Simulation summary

| crystal | space group | method | result |
|---|---|---|---|
| Cr₃Fe₂MgO₈ | Cm, monoclinic | r2SCAN+U | electric field gradient (EFG) Vzz at magnesium nuclei -0.147 ×10²¹ V/m²; asymmetry parameter of the electric field gradient at Mg 0.04; size of the Mg NMR quadrupolar coupling CQ 0.709 MHz; highest NQR transition frequency for Mg 0.213 MHz |
| SnAg₂Se₃ | Imm2, orthorhombic | r2SCAN+rVV10 | electric field gradient (EFG) Vzz at silver nuclei 3.26 ×10²¹ V/m²; asymmetry parameter of the electric field gradient at Ag 0.22; electric field gradient (EFG) Vzz at tin nuclei -12.5 ×10²¹ V/m²; asymmetry parameter of the electric field gradient at Sn 0.42 |